Calculated properties

DD-PBE0 on r2SCAN geometries predicts that an extra In atom in amorphous SiO2 (mean over cells' lowest sites) (remark: not checked against measurements; a learned potential made the glass) has a (3+/+) CTL above the VBM of 2.78 eV and a (+/0) CTL above the VBM of 7.65 eV.